Compound & Case & Functional & Remark & Ground-state charge state in the p-type limit (E_F at the Si VBM) [e] & Charge state of lowest formation energy at the Si conduction band minimum [e] \\
\hline
regular Si-Si bond with added H near the interface of nitrided SiO2 on Si(001) & 1.2 Å into the Si from interface 1 & TASK & one site in one model; shallow levels aren't counted & 1 & -1 \\
nitrogen vacancy (V_N) in the vicinity of the Si3N4/Si(111) interface & 2.2 Å into the amorphous Si3N4 from interface 2, at a site bonded to 3 Si & HSE06 & one site in one model; shallow levels aren't counted & 1 & -1 \\
interstitial H near the interface of Al2O3 on Si(001) & 1.5 Å into the amorphous Al2O3 from interface 2, the lower (001) face of Si against Al2O3, bonded to 1 O at charge +1, bonded to 1 Si at charge -1 & TASK & one site in one model; shallow levels aren't counted; its depth differs with its charge & 1 & -1 \\
a Si dangling bond (backed by three Si) near the interface of Al2O3/SiO2 on Si(001) & 0.5 Å into the Si from interface 1, the upper (001) face of Si against SiO2 & r2SCAN & one site in one model; shallow levels aren't counted & 0.00 & -1 \\
H interstitial near the Si(001) interface with Si4O5N2 & 0.4 Å into the Si from interface 2, bonded to 1 Si at charge +1, bonded to 1 Si at charge -1 & HISS & one site in one model; shallow levels aren't counted & 1 & -1 \\
Si vacancy near the HfO2/Si(001) interface & 3.1 Å into the Si from interface 1, the upper (001) face of Si against HfO2, at a site bonded to 4 Si & r2SCAN & one site in one model; shallow levels aren't counted; includes a wider rearrangement of the stack; the carrier is trapped on other atoms nearby & 2 & 0.00 \\
interstitial hydrogen near the interfaces of a HfO2/SiO2 bilayer dielectric on Si(110) & 1.7 Å into the amorphous SiO2 from interface 4, the lower (110) face of Si against SiO2, bonded to 1 O at charge +1, bonded to 2 Hf at charge -1 & TASK & one site in one model; shallow levels aren't counted; its depth differs with its charge & 1 & -1 \\
an N dangling bond (backed by two Si) near the interface of Si2N2O on Si(001) & 0.4 Å into the amorphous Si2N2O from interface 1 & r2SCAN & one site in one model; shallow levels aren't counted; the defect moves or rebonds away from this site & 1 & 0.00 \\
near-interface V_O in a Hf0.5Zr0.5O2/SiO2/Si(001) heterostructure & 0.8 Å into the amorphous SiO2 from interface 3, the second interface of SiO2 with Hf0.5Zr0.5O2, at a site bonded to 1 Hf + 1 Si + 1 Zr & HISS & one site in one model; shallow levels aren't counted; the defect moves or rebonds away from this site & 2 & 0.00 \\